Simulation summary

When Ni replacing Ga (Ni_Ga) in zinc blende gallium(III) arsenide (space group #216) is calculated with r2SCAN (remark: this charge state isn't settled), the distance between Ni and its nearest neighbor As in the 0 charge state is 2.36 Å and the Ni displacement from the ideal lattice site, charge state 0 is 0.08 Å.